Task: estimate the HSE06 on r2SCAN geometries result for MgZnO₂ (Pmc21) with 6.25% of the O sites occupied by F (2.6×10²¹ cm⁻³) (ordered alloy, periodic array of neutral dopants, site beside 2 Mg and 2 Zn, at the undoped r2SCAN lattice, site symmetry m, no spin-orbit coupling) (remark: not checked against measurements; another form is close in energy, and other methods may prefer it).
Answer: rigid-band Fermi level above the CBM of the pristine host at the same electron density 1.589 eV and density of states at the Fermi energy for a rigid-band model of the pristine host with equal electron density 3.3e+21 per eV per cm³

Task: estimate the result of a mean-field microkinetic model on RPBE//rev-vdW-DF2 (worse than guessing on published processes) for thermal ALD of Mo2N on Mo/N-terminated β-Mo2N(001) from Mo(N(CH3)2)4, then H2, then NH3 (doses: 10 Pa for 2 s then 100 Pa for 10 s then 100 Pa for 10 s, with 5 s purges) (remark: this model missed its lab check; the model lacks some of a nitride's states, so a lack of growth may be false; the model has no sink for the precursor's carbon, so any that stays limits growth; saturation is unsure, as dense layers rebuild the surface; no growth of Mo2N; that may be false, as this functional puts deposition too far uphill).
Answer: net Mo gain per ALD cycle at a substrate temperature of 100 °C 0.00 atoms/nm², net N gain per ALD cycle at a substrate temperature of 100 °C 0.00 atoms/nm², net Mo gain per ALD cycle at a substrate temperature of 200 °C 0.00 atoms/nm², net N gain per ALD cycle at a substrate temperature of 200 °C 0.00 atoms/nm², net Mo gain per ALD cycle at a substrate temperature of 300 °C 0.00 atoms/nm² and net N gain per ALD cycle at a substrate temperature of 300 °C 0.017 atoms/nm²

Task: estimate the optB88-vdW on rev-vdW-DF2 geometries result for an ordered monolayer of the amine C6H7N (R-NH2 → RNH2*, R = phenyl) on pristine (100) face of MgO (4.55 molecules per square nanometre, with 2 in the computational cell) (remark: not checked against measurements; not every molecule is bonded to the surface).
Answer: SAM formation energy per molecule vs the unfunctionalized surface and gas-phase precursor (negative if exothermic) -1.09 eV

Task: estimate the RPBE//r2SCAN+rVV10 result for the reaction O(g) → O(surface) on initially bare InP(110), after adsorbing 2.0 O per nm² (1.47 nm² cell) (remark: r2SCAN+rVV10 missed its lab check on metals; a rebuilt layer, which a real surface needn't reach).
Answer: mean reaction energy between zero coverage and this coverage -5.36 eV

Q: What does HSE06 hybrid DFT give for near-interface Ga vacancy in a pseudomorphic Al₀.₂₅Ga₀.₇₅N/GaN(0001) heterostructure (4.2 Å into the Al0.25Ga0.75N from interface 1, the Ga face, (0001), of GaN against Al0.25Ga0.75N) (remark: one site in one model; a metastable level; a broken-symmetry spin state; this method missed its lab check)?
A: The energy of the +1/0 transition level relative to the valence-band edge of GaN is 0.69 eV.

Task: estimate the RPBE result for CaO in Fm3̄m, No. 225 (under (001)[110] shear, all other stress components relaxed) (remark: not checked against measurements).
Answer: shear strain (engineering) at peak stress 24.5 %

Q: What does optB88-vdW//rev-vdW-DF2 give for the reaction Al(iPr-amd)(CH3)* → Al(CH3)* + iPr-amd* on Al/Cu-terminated η2-CuAl(001) (axes b < c < a) (iPr-amd: N,N'-diisopropylacetamidinate) (remark: this method puts whole depositions too far uphill)?
A: The ΔE_rxn (species adsorbed separately) is 0.36 eV.

Q: What does r2SCAN+rVV10 give for the band of the O-H stretch of weakly hydrogen-bonded OH bonded to Si (one mode per cell) at the reacting site after the step O-H* + O-Hf(NEtMe)3* → (O)2Hf(NEtMe)2* + HNEtMe (earlier: Hf(NEtMe)4 binds at O-H and loses NEtMe as HNEtMe) on a-SiO₂ surface at a coverage of 4.1 OH/nm² (cell area 1.5 nm²) (remark: not checked against measurements; one small patch, and a learned potential made the glass; the product may have lower forms)?
A: The integrated IR absorption intensity per cell, polarised along the surface normal is 0.6 km/mol.